Relaxed structures from a DFT study of these cases:
- (cyclopentadienyl)trimethoxohafnium adsorbed on a full inhibitor layer of aniline (bound by aniline → C6H6N* + ½ H2; 2.7 per nm²) on bare W(110)
- the reaction [C6H5N]H* + HfCp(OMe)3 → [C6H5N]Hf(C5H5)(OMe)2* + MeOH (HfCp(OMe)3 = (cyclopentadienyl)trimethoxohafnium) at a full inhibitor layer of aniline (bound by aniline → C6H6N* + ½ H2; 2.7 per nm²) on bare W(110)
- the reaction HfCp(OMe)3 → C8H13HfO3* + H* (by C-H scission; HfCp(OMe)3 = (cyclopentadienyl)trimethoxohafnium) at a full inhibitor layer of aniline (bound by aniline → C6H6N* + ½ H2; 2.7 per nm²) on bare W(110)
- the reaction HfCp(OMe)3 → Hf(C5H5)(OMe)2* + OMe* (HfCp(OMe)3 = (cyclopentadienyl)trimethoxohafnium) at a full inhibitor layer of aniline (bound by aniline → C6H6N* + ½ H2; 2.7 per nm²) on bare W(110)
- (cyclopentadienyl)trimethoxohafnium adsorbed on a full inhibitor layer of aniline (bound by aniline → C6H6N* + ½ H2; 2.7 per nm²), less one molecule per cell, on bare W(110)
- the reaction HfCp(OMe)3 → C8H13HfO3* + H* (by C-H scission; HfCp(OMe)3 = (cyclopentadienyl)trimethoxohafnium) at a full inhibitor layer of aniline (bound by aniline → C6H6N* + ½ H2; 2.7 per nm²), less one molecule per cell, on bare W(110)

They can include metastable forms and reference structures, such as a clean host or a free molecule. Learned potentials proposed many of the starting structures, and made any amorphous part.

A slab (C26H32HfN3O3W84), relaxed in r2SCAN+rVV10 with the first 42 atoms held:
149
Lattice="12.9382 0 0 -5.9863 11.47 0 0 0 27.5" pbc="T T F"
W 3.862 0.273 6
W 11.586 0.819 6
W 6.373 1.365 6
W 1.159 1.912 6
W 8.883 2.458 6
W 3.669 3.004 6
W -1.545 3.55 6
W 6.179 4.096 6
W 0.965 4.643 6
W 8.69 5.189 6
W 3.476 5.735 6
W -1.738 6.281 6
W 5.986 6.827 6
W 0.772 7.374 6
W 8.497 7.92 6
W 3.283 8.466 6
W -1.931 9.012 6
W 5.793 9.558 6
W 0.579 10.104 6
W -4.635 10.651 6
W 3.09 11.197 6
W 0 0 8.235
W 7.724 0.546 8.235
W 2.51 1.092 8.235
W 10.235 1.639 8.235
W 5.021 2.185 8.235
W -0.193 2.731 8.235
W 7.531 3.277 8.235
W 2.317 3.823 8.235
W 10.042 4.37 8.235
W 4.828 4.916 8.235
W -0.386 5.462 8.235
W 7.338 6.008 8.235
W 2.124 6.554 8.235
W -3.09 7.101 8.235
W 4.635 7.647 8.235
W -0.579 8.193 8.235
W 7.145 8.739 8.235
W 1.931 9.285 8.235
W -3.283 9.832 8.235
W 4.441 10.378 8.235
W -0.772 10.924 8.235
W 3.874 0.276 10.44
W 0.754 7.388 10.447
W 3.29 8.448 10.447
W 0.594 10.107 10.427
W 3.118 11.168 10.422
W 11.594 0.838 10.463
W 6.358 1.362 10.462
W 1.15 1.921 10.526
W 8.892 2.463 10.485
W 3.64 3.012 10.482
W -1.546 3.57 10.476
W 6.202 4.08 10.465
W 0.96 4.65 10.511
W 8.692 5.182 10.473
W 3.459 5.746 10.486
W -1.752 6.284 10.473
W 5.995 6.813 10.463
W 8.48 7.922 10.468
W -1.927 9.025 10.466
W 5.807 9.55 10.518
W -4.626 10.659 10.499
W 7.853 0.519 12.594
W 10.265 1.677 12.606
W 4.843 4.86 12.637
W -3.07 7.139 12.621
W -0.58 8.283 12.611
W -3.264 9.826 12.624
W 4.422 10.405 12.587
W 2.641 1.058 12.705
W 5.033 2.156 12.655
W -0.19 2.762 12.673
W 7.509 3.266 12.704
W 9.994 4.344 12.706
W -0.458 5.564 12.691
W 7.326 5.99 12.69
W 2.061 6.565 12.658
W 4.638 7.618 12.728
W 7.106 8.731 12.684
W 1.945 9.245 12.67
W -0.679 10.94 12.702
W 12.819 0.013 12.834
W 2.268 3.904 12.837
N 6.282 2.127 14.369
N 1.037 3.038 14.414
N 2.649 5.586 14.423
C 6.622 0.726 14.548
C -2.268 5.837 14.457
C 1.063 1.634 14.649
C 4.034 5.978 14.587
H -2.806 6.875 14.551
C -5.023 10.312 14.613
C -3.675 10.988 14.577
C 0.079 9.785 14.736
C 2.46 10.518 14.694
C 8.041 0.459 14.754
C 2.352 0.978 14.821
C 4.949 4.873 14.819
C 6.373 5.182 14.842
C 5.865 7.617 14.835
C -0.379 11.174 14.842
C 6.857 6.528 14.901
C 4.44 7.343 14.893
C 1.51 9.441 14.852
C -0.164 0.981 15.025
H 7.971 9.273 14.954
H 3.482 10.325 15.044
C 9.968 4.684 15.118
C -0.884 5.815 15.086
H -2.889 10.431 15.093
C 6.752 11.047 15.085
H 6.029 2.606 15.234
H 0.649 3.586 15.173
H 8.897 4.587 15.187
H -0.288 6.712 15.226
H -0.613 9.047 15.159
H 8.64 1.171 15.316
H 11.926 1.579 15.333
H 7.009 4.414 15.269
H 2.109 5.555 15.288
H 6.153 8.536 15.33
H 4.567 4.014 15.364
H 3.769 8.012 15.42
H 7.761 6.723 15.473
H 1.775 8.589 15.47
H 5.91 10.531 15.528
H -1.231 11.429 15.465
H 3.038 1.393 15.557
C -2.058 4.027 16.007
C -0.85 4.716 16.037
O -2.911 8.061 16.533
H 10.63 3.163 16.609
H -0.019 4.492 16.694
Hf -2.456 6.225 17.077
H -4.036 9.674 17.159
C -3.123 9.133 17.429
H -2.282 9.835 17.386
H 7.81 3.856 17.661
H 6.897 5.372 17.802
O 8.935 5.551 17.984
C 7.763 4.821 18.183
O -1.19 6.511 18.479
H -3.225 8.791 18.468
H 0.624 5.713 19.033
H 7.616 4.625 19.249
C -0.165 6.372 19.413
H 0.281 7.346 19.633
H -0.549 5.947 20.345

A slab (C26H32HfN3O3W84), relaxed in r2SCAN+rVV10 with the first 42 atoms held:
149
Lattice="12.9382 0 0 -5.9863 11.47 0 0 0 27.5" pbc="T T F"
W 3.862 0.273 6
W 11.586 0.819 6
W 6.373 1.365 6
W 1.159 1.912 6
W 8.883 2.458 6
W 3.669 3.004 6
W -1.545 3.55 6
W 6.179 4.096 6
W 0.965 4.643 6
W 8.69 5.189 6
W 3.476 5.735 6
W -1.738 6.281 6
W 5.986 6.827 6
W 0.772 7.374 6
W 8.497 7.92 6
W 3.283 8.466 6
W -1.931 9.012 6
W 5.793 9.558 6
W 0.579 10.104 6
W -4.635 10.651 6
W 3.09 11.197 6
W 0 0 8.235
W 7.724 0.546 8.235
W 2.51 1.092 8.235
W 10.235 1.639 8.235
W 5.021 2.185 8.235
W -0.193 2.731 8.235
W 7.531 3.277 8.235
W 2.317 3.823 8.235
W 10.042 4.37 8.235
W 4.828 4.916 8.235
W -0.386 5.462 8.235
W 7.338 6.008 8.235
W 2.124 6.554 8.235
W -3.09 7.101 8.235
W 4.635 7.647 8.235
W -0.579 8.193 8.235
W 7.145 8.739 8.235
W 1.931 9.285 8.235
W -3.283 9.832 8.235
W 4.441 10.378 8.235
W -0.772 10.924 8.235
W 3.875 0.276 10.441
W 0.754 7.388 10.446
W 3.291 8.448 10.446
W 0.595 10.107 10.427
W 3.118 11.168 10.422
W 11.594 0.838 10.462
W 6.358 1.362 10.462
W 1.149 1.92 10.527
W 8.892 2.463 10.485
W 3.64 3.011 10.482
W -1.548 3.571 10.477
W 6.203 4.08 10.465
W 0.96 4.648 10.509
W 8.693 5.183 10.476
W 3.458 5.745 10.485
W -1.752 6.285 10.47
W 5.995 6.813 10.463
W 8.479 7.921 10.469
W -1.927 9.025 10.466
W 5.808 9.551 10.518
W -4.626 10.659 10.499
W 7.853 0.52 12.593
W 10.265 1.68 12.607
W 4.843 4.86 12.635
W -3.068 7.139 12.623
W -0.577 8.284 12.608
W -3.262 9.826 12.625
W 4.422 10.406 12.586
W 2.644 1.057 12.706
W 5.034 2.156 12.656
W -0.192 2.765 12.673
W 7.509 3.268 12.705
W 9.993 4.346 12.707
W -0.457 5.564 12.688
W 7.324 5.987 12.695
W 2.063 6.563 12.654
W 4.637 7.616 12.725
W 7.107 8.73 12.683
W 1.947 9.244 12.671
W -0.679 10.941 12.706
W 12.819 0.016 12.833
W 2.268 3.9 12.835
N 6.286 2.126 14.369
N 1.037 3.033 14.413
N 2.648 5.579 14.418
C 6.626 0.725 14.549
C -2.254 5.854 14.46
H -2.798 6.89 14.55
C 1.059 1.628 14.647
C 4.032 5.974 14.586
C -5.033 10.312 14.599
C -3.679 10.979 14.583
C 0.087 9.783 14.734
C 2.466 10.517 14.698
C 8.044 0.456 14.755
C 2.348 0.972 14.822
C 4.952 4.874 14.82
C 5.852 7.621 14.841
C -0.376 11.172 14.843
C 6.372 5.192 14.868
C 6.845 6.537 14.916
C 4.431 7.342 14.892
H 7.956 9.268 14.924
C 1.517 9.439 14.851
C -0.168 0.979 15.026
H 3.488 10.325 15.048
C -0.855 5.839 15.061
H -2.902 10.422 15.116
C 6.744 11.045 15.082
H 6.042 2.608 15.236
H 0.652 3.58 15.174
H 8.925 4.584 15.201
C 9.994 4.721 15.162
H -0.268 6.743 15.197
H -0.604 9.043 15.158
H 8.646 1.173 15.309
H 11.922 1.579 15.334
H 7.014 4.428 15.296
H 2.108 5.543 15.282
H 6.136 8.547 15.326
H 4.568 4.011 15.357
H 3.753 8.011 15.408
H 7.766 6.746 15.45
H 1.784 8.584 15.464
H 5.903 10.528 15.525
H -1.222 11.423 15.476
H 3.033 1.388 15.556
C -2.014 4.063 16.026
C -0.805 4.753 16.029
O -3.431 7.834 16.532
H 10.687 3.201 16.636
H 0.035 4.54 16.679
Hf -2.386 6.262 17.093
H -3.844 9.756 17.158
H 7.759 8.597 17.326
C -4.093 8.721 17.412
H 1.068 6.968 17.525
H 0.389 8.587 17.781
O -0.921 7.026 18.076
C 0.371 7.553 18.142
O 9.488 5.398 18.418
H -3.815 8.549 18.46
H 9.044 3.439 18.863
H 7.695 4.585 19
C 8.77 4.458 19.159
H 0.737 7.536 19.174
H 8.982 4.574 20.226

A slab (C26H32HfN3O3W84), relaxed in r2SCAN+rVV10 with the first 42 atoms held:
149
Lattice="12.9382 0 0 -5.9863 11.47 0 0 0 27.5" pbc="T T F"
W 3.862 0.273 6
W 11.586 0.819 6
W 6.373 1.365 6
W 1.159 1.912 6
W 8.883 2.458 6
W 3.669 3.004 6
W -1.545 3.55 6
W 6.179 4.096 6
W 0.965 4.643 6
W 8.69 5.189 6
W 3.476 5.735 6
W -1.738 6.281 6
W 5.986 6.827 6
W 0.772 7.374 6
W 8.497 7.92 6
W 3.283 8.466 6
W -1.931 9.012 6
W 5.793 9.558 6
W 0.579 10.104 6
W -4.635 10.651 6
W 3.09 11.197 6
W 0 0 8.235
W 7.724 0.546 8.235
W 2.51 1.092 8.235
W 10.235 1.639 8.235
W 5.021 2.185 8.235
W -0.193 2.731 8.235
W 7.531 3.277 8.235
W 2.317 3.823 8.235
W 10.042 4.37 8.235
W 4.828 4.916 8.235
W -0.386 5.462 8.235
W 7.338 6.008 8.235
W 2.124 6.554 8.235
W -3.09 7.101 8.235
W 4.635 7.647 8.235
W -0.579 8.193 8.235
W 7.145 8.739 8.235
W 1.931 9.285 8.235
W -3.283 9.832 8.235
W 4.441 10.378 8.235
W -0.772 10.924 8.235
W 3.873 0.276 10.44
W 0.754 7.388 10.448
W 3.29 8.448 10.447
W 0.594 10.107 10.427
W 3.118 11.168 10.422
W 11.594 0.837 10.463
W 6.358 1.362 10.462
W 1.15 1.921 10.526
W 8.892 2.463 10.484
W 3.64 3.013 10.482
W -1.546 3.57 10.476
W 6.202 4.08 10.464
W 0.96 4.649 10.512
W 8.693 5.182 10.472
W 3.459 5.745 10.486
W -1.752 6.284 10.474
W 5.995 6.813 10.463
W 8.481 7.922 10.469
W -1.927 9.025 10.467
W 5.808 9.55 10.519
W -4.626 10.659 10.499
W 7.854 0.519 12.594
W 10.265 1.676 12.605
W 4.845 4.86 12.638
W -3.07 7.14 12.621
W -0.579 8.283 12.613
W -3.264 9.827 12.625
W 4.422 10.405 12.587
W 2.64 1.059 12.703
W 5.032 2.157 12.654
W -0.19 2.762 12.672
W 7.508 3.265 12.704
W 9.994 4.342 12.704
W -0.459 5.565 12.696
W 7.325 5.989 12.686
W 2.062 6.565 12.658
W 4.637 7.619 12.727
W 7.105 8.731 12.686
W 1.944 9.245 12.671
W -0.681 10.939 12.702
W 12.816 0.011 12.837
W 2.267 3.904 12.837
N 6.282 2.128 14.368
N 1.035 3.042 14.414
N 2.65 5.585 14.423
C 6.621 0.727 14.548
C -2.269 5.836 14.457
C 1.062 1.638 14.649
C 4.034 5.979 14.587
H -2.808 6.875 14.553
C -5.019 10.313 14.621
C -3.674 10.993 14.576
C 0.073 9.786 14.738
C 2.456 10.515 14.699
C 8.038 0.456 14.756
C 2.352 0.984 14.819
C 4.951 4.876 14.817
C 6.377 5.187 14.833
C 5.863 7.621 14.833
C -0.382 11.177 14.842
C 6.858 6.535 14.895
C 4.439 7.345 14.894
C 1.504 9.44 14.851
C -0.163 0.983 15.025
H 7.979 9.279 14.974
C 9.968 4.679 15.115
C -0.885 5.816 15.084
H 3.477 10.321 15.05
H -2.884 10.439 15.088
C 6.754 11.049 15.087
H 6.03 2.607 15.233
H 0.648 3.59 15.175
H 8.898 4.574 15.177
H -0.303 6.72 15.238
H -0.621 9.05 15.161
H 8.638 1.169 15.316
H 11.925 1.581 15.332
H 7.015 4.422 15.264
H 2.109 5.555 15.287
H 6.15 8.541 15.328
H 4.573 4.018 15.366
H 3.766 8.014 15.417
H 7.758 6.729 15.472
H 1.768 8.585 15.467
H 5.913 10.533 15.532
H -1.234 11.436 15.463
H 3.041 1.401 15.55
C -2.055 4.024 16.006
C -0.853 4.721 16.039
H 10.636 3.157 16.605
O -2.799 8.091 16.576
H -0.023 4.502 16.7
Hf -2.51 6.212 17.069
H -3.834 9.751 17.228
H -2.064 9.887 17.277
C -2.908 9.205 17.435
H 6.761 5.635 17.74
H 7.516 4.031 17.827
O 8.809 5.629 17.9
C 7.572 5.061 18.201
O -1.299 6.374 18.541
H -2.911 8.911 18.492
H 0.372 5.315 19.111
H 7.419 5.041 19.285
C -0.299 6.105 19.472
H 0.3 7.001 19.658
H -0.734 5.776 20.421

A slab (C26H32HfN3O3W84), relaxed in r2SCAN+rVV10 with the first 42 atoms held:
149
Lattice="12.9382 0 0 -5.9863 11.47 0 0 0 27.5" pbc="T T F"
W 3.862 0.273 6
W 11.586 0.819 6
W 6.373 1.365 6
W 1.159 1.912 6
W 8.883 2.458 6
W 3.669 3.004 6
W -1.545 3.55 6
W 6.179 4.096 6
W 0.965 4.643 6
W 8.69 5.189 6
W 3.476 5.735 6
W -1.738 6.281 6
W 5.986 6.827 6
W 0.772 7.374 6
W 8.497 7.92 6
W 3.283 8.466 6
W -1.931 9.012 6
W 5.793 9.558 6
W 0.579 10.104 6
W -4.635 10.651 6
W 3.09 11.197 6
W 0 0 8.235
W 7.724 0.546 8.235
W 2.51 1.092 8.235
W 10.235 1.639 8.235
W 5.021 2.185 8.235
W -0.193 2.731 8.235
W 7.531 3.277 8.235
W 2.317 3.823 8.235
W 10.042 4.37 8.235
W 4.828 4.916 8.235
W -0.386 5.462 8.235
W 7.338 6.008 8.235
W 2.124 6.554 8.235
W -3.09 7.101 8.235
W 4.635 7.647 8.235
W -0.579 8.193 8.235
W 7.145 8.739 8.235
W 1.931 9.285 8.235
W -3.283 9.832 8.235
W 4.441 10.378 8.235
W -0.772 10.924 8.235
W 11.588 0.842 10.448
W 0.59 10.1 10.449
W 3.102 11.165 10.416
W 3.868 0.268 10.451
W 6.349 1.375 10.469
W 1.153 1.898 10.475
W 8.886 2.466 10.467
W 3.655 2.991 10.459
W -1.534 3.569 10.452
W 6.187 4.096 10.489
W 0.951 4.634 10.484
W 8.675 5.192 10.47
W 3.468 5.739 10.503
W -1.744 6.286 10.482
W 5.981 6.832 10.497
W 0.771 7.366 10.5
W 8.502 7.923 10.473
W 3.278 8.441 10.457
W -1.905 9.025 10.468
W 5.792 9.546 10.482
W -4.611 10.655 10.477
W 7.826 0.553 12.572
W 10.24 1.679 12.58
W 2.298 3.766 12.64
W 10.004 4.369 12.643
W -3.08 7.124 12.645
W -0.624 8.242 12.643
W 4.375 10.377 12.563
W 12.812 0.015 12.656
W 4.999 2.168 12.663
W -0.187 2.75 12.711
W 4.819 4.892 12.678
W 7.387 6.033 12.691
W 2.127 6.524 12.681
W 7.183 8.807 12.702
W 1.902 9.274 12.69
W -3.305 9.849 12.671
W -0.706 10.953 12.733
W 2.533 1.081 12.756
W 7.524 3.287 12.784
W -0.448 5.479 12.754
W 4.611 7.689 12.769
H 6.419 4.691 13.652
H 6.442 7.39 13.682
N 2.199 4.967 14.348
C 9.044 5.87 14.281
N 6.259 2.234 14.379
C 8.678 4.411 14.399
C 6.619 0.85 14.563
C 2.457 10.661 14.639
C 8.029 0.587 14.722
C 3.398 6.985 14.745
C -4.516 9.826 14.705
C 7.012 10.202 14.708
C -3.545 10.952 14.682
C 0.594 1.175 14.786
C 3.42 5.545 14.755
C 0.084 9.929 14.816
C 12.6 0.106 14.878
C 2.037 0.904 14.874
N 0.132 2.509 14.91
O -0.496 5.37 14.898
H 2.424 7.417 14.947
C 1.515 9.577 14.857
C -0.361 11.306 14.878
H 1.412 5.067 14.991
H 3.486 10.491 14.982
H 0.935 3.088 15.148
H 6.302 9.482 15.098
H 11.601 0.347 15.202
H 8.68 1.312 15.193
H 6.092 2.747 15.243
C 4.534 4.831 15.199
C 4.573 7.704 15.177
H -2.647 10.696 15.227
H -0.585 9.203 15.273
Hf -1.742 3.605 15.368
H 4.407 3.768 15.363
H -1.142 7.264 15.375
H -4.249 9 15.355
H 4.772 0.134 15.474
H 4.425 8.724 15.512
H 2.577 1.468 15.636
C 9.313 6.31 15.621
H 1.799 8.839 15.604
C -0.432 6.511 15.737
H 0.573 6.945 15.712
C 8.723 4.108 15.801
C 5.586 5.575 15.847
C 5.59 6.935 15.849
O 10.461 1.84 15.905
H -3.27 7.295 15.89
H 8.348 3.201 16.255
H 6.392 5.034 16.327
H 6.397 7.461 16.35
C 9.114 5.266 16.516
H -0.693 6.231 16.76
H 9.697 0.333 17.084
C 10.379 1.191 17.146
O -1.087 3.93 17.195
H 0.879 4.538 17.438
H 11.364 0.826 17.464
H 9.253 5.32 17.589
H 10.009 1.872 17.921
H 0.533 2.855 17.884
C 0.121 3.873 17.885
H -0.014 4.184 18.927
